## dissociation of adsorbed NiHCl into adsorbed NiCl and H on the Al/Ni-terminated NiAl(110) surface
r2SCAN+rVV10//rev-vdW-DF2 results
remark: the same calculation in rev-vdW-DF2 missed its lab check
E_TS − E_IS, with the adsorbed reactant as initial state: 0.33 eV

## amorphous indium-gallium oxide (1:1 In:Ga), O vacancy (charge +1; the missing O was bonded to 3 In and 1 Ga; nearest metals In at 2.1 Å, In at 2.2 Å, In at 2.5 Å, Ga at 3.2 Å and Ga at 3.2 Å)
DFT (r2SCAN) results
remark: not checked against measurements; a learned potential made the glass; this form is never the stable one in HSE06
standard deviation of the full EPR spectrum due to In, Ga and H hyperfine splittings: 235.3 mT
residual In, Ga and H hyperfine-induced ESR width without the dominant nucleus (SD of the full spectrum about its centre): 93.7 mT
spin participation number divided by the number of atoms in the cell (N ≈ 180): 0.064

## Fe substituting for Ga at the 180° domain wall on (10-10) in wurtzite GaN, zigzag-type IDB*, defect charge state 0, defect coverage of one per 99 Å² of wall, planar wall displacement
r2SCAN+rVV10 results
remark: not checked against measurements
energy barrier for the domain wall to step through the defect in the easier direction: 3.242 eV
domain-wall step barrier through the defect, harder direction: 3.308 eV
E_a for domain-wall motion past the defect (overall, easy direction): 3.512 eV
largest overall uphill energy for the domain wall to get past the defect, harder of the two directions: 3.517 eV
E_b of the pristine domain wall (same wall area): 3.439 eV

## InF₃(01-12), reaction In* + 3 F* + 2 PMe3(g) → In vacancy + InF3(PMe3)2(g) at a top In atom (originally bonded to 6 F), simulation cell with a 1.17 nm² cross-section parallel to the surface
RPBE//r2SCAN+rVV10 results
remark: not checked against measurements
overall reaction energy per atom removed: 1.40 eV

## Si(111)–SiO₂ interface, Si atom (bonded to 3 Si at 2.36 to 2.37 Å; 0.0 Å from the defect's centre; 0.4 Å into the Si from the interface) at a Si dangling bond (backed by three Si, a centre of the Pb family) (charge -1; 0.4 Å into the Si from the interface) in a stack
HSE06 ΔSCF results
remark: atoms' shifts narrowly missed their lab check; one small model of the interface; the frozen core made Si's shifts 12% too large in test molecules
ΔE_B(Si 2p) relative to the same atom in the defect-free system: -1.53 eV

## clean Rh(111), surface Rh atom (bonded to 9 Rh, and to C of the adsorbate; 0.1 Å above the adsorbate-free surface's top heavy atom) beside intact adsorbed HCHO, surface coverage 1.01 nm⁻²
r2SCAN ΔSCF on r2SCAN+rVV10 geometries results
Rh 3d5/2 XPS peak position on a Fermi-referenced binding-energy scale calibrated with one measured line: 307.00 eV
Rh 3d5/2 relative binding energy (substrate line set to zero): -0.22 eV
Rh 3d5/2 BE shift from the substrate line (initial-state part only): -0.47 eV
screening component of the substrate-referenced rhodium 3d5/2 binding-energy shift: 0.25 eV

## gaseous [(CuBr)2]⁺, doublet, cation of: copper monobromide dimer
ωB97X-D3(BJ) results
copper–copper distance: 2.723 Å
minimum internuclear distance r_min(Cu–Br): 2.315 Å

## transition state of the gas-phase silylation Sc(MeCp)3 + SiH4 → Sc(MeCp)2(SiH3) + MeCpH, singlet path; MeCpH: 1-methylcyclopentadiene
ωB97X-D3(BJ) results
length of the developing hydrogen–carbon bond: 1.45 Å
Mayer bond order of the forming H-C bond: 0.40

## gaseous Bi(SH)3, name: tris(sulfanyl)bismuth
ωB97M-V without VV10//ωB97X-D3(BJ) results
remark: not checked against measurements
isotropic static electronic polarizability: 17.3 Å^3

## gas-phase dissociative electron attachment e⁻ + SiF3(NMe2) → SiF3⁻ + NMe2
B2GP-PLYP-D3(BJ)//ωB97X-D3(BJ) results
remark: not checked against measurements
E_th (thermochemical, 0 K): 2.19 eV

## single Zn atom on suspended single-layer 1H-MoSe₂ with one V_Se in the top face
r2SCAN+rVV10 results
remark: not checked against measurements
activation energy for passing through the sheet from above, starting from the landing site: 3.86 eV
energy barrier for penetration through the sheet from below, measured from the landing site: 2.72 eV

## monoclinic hafnia (P2₁/c, monoclinic), gold at an interstitial site (Auᵢ), spin-1/2 center with charge 0 and roughly C1 symmetry
r2SCAN on HSE06 geometries results
remark: this charge is never the stable one
total spin population on the Au atoms: 0.28 electrons
total spin population on the Hf atoms: 0.17 electrons
total spin population on the O atoms: 0.55 electrons

## reaction Ir(CO)₃(g) → Ir(CO)₂(g) + CO(g)
ωB97M-V//ωB97X-D3(BJ) results
remark: not checked against measurements
bond dissociation energy D_0: 1.20 eV

## amorphous indium-zinc oxide (1:3 In:Zn), O atom (bonded to 3 In and 1 Zn; 3.44 Å from the defect) at an O vacancy holding one H (charge -1; as H on metal; the missing O was bonded to 3 In and 1 Zn; nearest metals In at 1.7 Å, Zn at 2.0 Å, Zn at 2.2 Å, Zn at 2.7 Å and Zn at 3.0 Å)
DFT (r2SCAN) results
remark: not checked against measurements; a learned potential made the glass; it may ionize in a larger cell; metals trap two of the electrons, and in HSE06 such forms are almost never as stable as charge +1; without the cell's charged background, about 0.2 eV higher per unit of positive charge; with the core hole its sign may differ
O 1s BE shift (initial state only) vs. mean O BE of the defect-free film: -0.19 eV
initial-state chemical shift of the O 1s XPS binding energy from the same atom's defect-free value: -0.10 eV

## monoclinic IGZO (P2/m, monoclinic), chromium dopant on a gallium site (Cr_Ga), ordered cations, spin moment of 1 μB in the +2 charge state and 2 μB in the +1 charge state
HSE06 + one-dimensional multiphonon theory results
remark: the carrier changes its orbital on the way; other routes probably dominate; such values missed their lab check badly, and real capture can be far faster
hole capture cross section by direct multiphonon emission at 150 K for the defect in charge state +1: 1.3e-23 cm²
hole capture cross section by direct multiphonon emission at 450 K for the defect in charge state +1: 2.2e-21 cm²
nonradiative hole capture coefficient at 300 K, direct multiphonon emission, for a centre initially in charge state +1: 3.4e-15 cm³/s
activation energy of the hole capture cross section near 300 K for charge state +1: 0.12 eV

## gaseous CoCl2(AsH3), name: (arsine)dichlorocobalt
ωB97M-V without VV10//ωB97X-D3(BJ) results
permanent dipole moment (PDM): 4.89 D

## silicon, carbon–gallium complex (Cᵢ–Ga_Si), charge 0, C2v symmetry, local vibrational mode: the 2nd highest of 2, mainly a stretch of Ga-C
PBEsol at r2SCAN's lattice results
ω_harm (64-site cell, 1 k-point): 637 1/cm

## H atom loss from gaseous SnH₃(SH) to form SnH₂(SH)
r2SCAN-D4//ωB97X-D3(BJ) results
remark: not checked against measurements
bond dissociation energy D_0: 2.95 eV

## clean Cu(111), ordered monolayer of the thiol C18H38S (R-SH → RS* + ½ H2, R = octadecyl), areal density 3.64 nm⁻², 1-molecule supercell
rev-vdW-DF2 results
remark: not checked against measurements
φ (uncoated substrate): 5.07 eV

## rearrangement of adsorbed Ta(NH₃)Br to adsorbed Ta(HBr)(NH₂) on the N-terminated (10-11) surface of ε-TaN
optB88-vdW//rev-vdW-DF2 results
remark: the same calculation in rev-vdW-DF2 missed its lab check
E_TS − E_IS, with the adsorbed reactant as initial state: 1.98 eV

## clean Co(0001), MoCl5 adsorbed on a full inhibitor layer of (dimethylamino)trimethylsilane (bound by SiMe3(NMe2) → SiC5H14N* + ½ H2; 2.0 per nm²), less one molecule per cell,, 1.47 nm² slab cell, gas phase at 10 Pa
transition-state theory on optB88-vdW//r2SCAN+rVV10 results
remark: not checked against measurements; with estimated vibrations
common logarithm of the fraction of sites occupied by the intact molecule at equilibrium at 400 °C, disregarding reactions: 0.0

## cubic iridium (Fm-3m, cubic), C–vacancy complex, C coordinated by 5 Ir, vacancy formation energy included, C referenced to diamond
RPBE on rescaled r2SCAN geometries results
remark: not checked against measurements
solution energy E_sol excluding zero-point energy: 2.93 eV

## tetragonal P42/nmc Hf₀.₇₅Zr₀.₂₅O₂ with Sr substituting 3.12% of the cation sites and charge-compensating vacancies on 1.56% of the O sites, fully relaxed Hf₂₃Zr₈SrO₆₃ supercell, one special quasi-random structure
r2SCAN+rVV10 results
remark: not checked against measurements; the tetragonal cell is distorted, and is tetragonal only on average
orientationally averaged ε_∞: 4.80

## ion-pair production in the gas phase (e + WOBr₄ → WOBr₃⁺ + Br⁻ + e)
B2GP-PLYP-D3(BJ)//ωB97X-D3(BJ) results
remark: not checked against measurements
E_th (thermochemical, 0 K): 6.63 eV